Computed values

## Mn2FeRh4Sb [I4/mmm, no. 139]
r2SCAN results
density: 9.88 g/cm³
energy above competing phases: 44 meV/atom
cohesive energy: 4.84 eV/atom
states at Fermi level: 0.49 per eV per atom

## CuV2O6 (01-1) [P-1, no. 2]
r2SCAN results
surface energy: 0.4 J/m²

## stannite Cu2HgGeS4
r2SCANh results
calculated band gap: 1.0 eV
observed: Cu2HgGeS4 (high-temperature orthorhombic, Pmn21): band gap 1.6 eV

## CsTiCl3 [C2/m, no. 12]
r2SCAN+U results
shear modulus: 7 GPa
Young's modulus: 18 GPa

## Mn2Cr5SbO12 (10-2) [P-1, no. 2]
r2SCAN+U results
ionization potential: 4.2 eV

## Ac3MgIr [Pnma]
r2SCAN+rVV10 results
formation energy: -0.3 eV per atom

## BaCoN [Pnma, no. 62]
r2SCAN results
shear modulus: 23 GPa
Young's modulus: 61 GPa

## CaCe2UO8 [I4/mmm, no. 139]
HSE06 results
calculated least direct gap: 3.42 eV
density: 7.52 g/cm³
energy above competing phases: 59 meV/atom

## MoRhB4 [Pmma]
r2SCAN results
shear modulus: 202 GPa
Young's modulus: 491 GPa

## SiTe2 [R3], (21-31) surface
r2SCAN+rVV10 results
remark: may be polar
surface energy: 0.4 J/m²

## MnIn(PO4)2 [P-1, no. 2]
r2SCAN+U results
volume: 12 Å³ per atom

## Bi2NiO4 [P4/ncc, no. 130]
r2SCAN results
volume: 15 Å³ per atom

## Ba2PbHfO6 [Fm-3m, no. 225]
r2SCAN results
formation energy: -2.8 eV per atom

## In2V2O7 [Fd-3m, no. 227]
HSE06 results
calculated band gap: 1.9 eV

## Si5O4N4 [Pmn2_1, no. 31]
r2SCAN results
density: 2.50 g/cm³
energy above competing phases: 42 meV/atom
cohesive energy: 6.21 eV/atom

## InN [F-43m], (111) surface
r2SCAN results
surface energy: 2.2 J/m²

## Ba2Bi12Te21 [R-3, no. 148]
r2SCAN+rVV10 results
formation energy: -0.4 eV per atom

## La32RuBi15Sb15Te (100) [Pm-3m, no. 221]
r2SCAN results
remark: on the La8RuBi6Sb side of (100), next to La and Ru
energy of N2's fragments side by side in r2SCAN: -2.16 eV

## Dy2CF2 [R-3m, no. 166]
r2SCAN+rVV10 results
remark: 4f moments left out
net magnetic moment: 0.0 μB per atom

## In3Ge2Te6 [R-3m], no spin
r2SCAN+rVV10 results
formation energy: -0.3 eV per atom

## RePt6Ge (111) [Fm-3m, no. 225]
r2SCAN results
surface energy: 1.5 J/m²

## Zr6In2N (311) [Fm-3m, no. 225]
r2SCAN results
work function: 3.6 eV

## Y2Si2O7 [P2/c, no. 13]
r2SCAN+rVV10 results
formation energy: -3.5 eV per atom

## CuMg22InMo8N32 [Cm, no. 8]
r2SCANh results
volume: 13 Å³ per atom